## Ti2MnSi2 (P4/mbm)
r2SCAN results
ε2^inter(3 eV): 14
ε2^inter(5 eV): 9.6

## ordered Mg2In2.5Ga0.5 (P-1)
r2SCAN results
ε2^inter(3 eV): 6.2
ε2^inter(5 eV): 1.1

## Sc3RhGa2AlSn2 (Amm2)
r2SCAN results
ε2^inter(0.5 eV): 17
ε2^inter(0.75 eV): 14
ε2^inter(1 eV): 19
ε2^inter(1.25 eV): 19
ε2^inter(1.5 eV): 22
ε2^inter(2 eV): 20

## HfAsSe (Immm)
r2SCAN results
ε2^inter(3 eV): 12
ε2^inter(5 eV): 11

## Ta2Ru5CuB2 (P4/mbm)
r2SCAN results
ε2^inter(3 eV): 24
ε2^inter(5 eV): 13

## MgPd4Cu (C2/m)
r2SCAN results
ε2^inter(3 eV): 9.6
ε2^inter(5 eV): 5.7

## ZrAgAuIn (F-43m)
r2SCAN results
ε2^inter(0.5 eV): 6.3
ε2^inter(0.75 eV): 12
ε2^inter(1 eV): 14
ε2^inter(1.25 eV): 18
ε2^inter(1.5 eV): 21
ε2^inter(2 eV): 18

## Sc4CuGaAl2 (R-3m)
r2SCAN results
ε2^inter(0.5 eV): 12
ε2^inter(0.75 eV): 8.8
ε2^inter(1 eV): 14
ε2^inter(1.25 eV): 23
ε2^inter(1.5 eV): 29
ε2^inter(2 eV): 23

## NiPt3Zn4 (I4/mmm)
r2SCAN results
ε2^inter(0.5 eV): 15
ε2^inter(0.75 eV): 16
ε2^inter(1 eV): 18
ε2^inter(1.25 eV): 18
ε2^inter(1.5 eV): 17
ε2^inter(2 eV): 14

## ScRhCuSn (F-43m)
r2SCAN results
ε2^inter(3 eV): 11
ε2^inter(5 eV): 10

## BaNiP (P21/c)
r2SCAN results
ε2^inter(3 eV): 8.4
ε2^inter(5 eV): 6.3

## LaMg2Au4In (R-3m)
r2SCAN results
ε2^inter(3 eV): 8.7
ε2^inter(5 eV): 4.4

## SrAu4Te (F-43m)
r2SCAN results
ε2^inter(3 eV): 19
ε2^inter(5 eV): 6.7

## PdAg4Au (C2/m)
r2SCAN results
ε2^inter(3 eV): 6.5
ε2^inter(5 eV): 4.2

## Nb14RuPt (Cmmm)
r2SCAN results
ε2^inter(0.5 eV): 127
ε2^inter(0.75 eV): 78
ε2^inter(1 eV): 54
ε2^inter(1.25 eV): 42
ε2^inter(1.5 eV): 37
ε2^inter(2 eV): 27

## Sr5Pd2Ga (I4/mcm)
r2SCAN results
ε2^inter(0.5 eV): 54
ε2^inter(0.75 eV): 32
ε2^inter(1 eV): 28
ε2^inter(1.25 eV): 23
ε2^inter(1.5 eV): 20
ε2^inter(2 eV): 13